## Ag2CdPbS2Se2 (Fmm2, No. 42)
SevenNet-l3i5 (machine-learned potential) results
lowest optical phonon at the zone centre (negative if imaginary): 33.24 cm⁻¹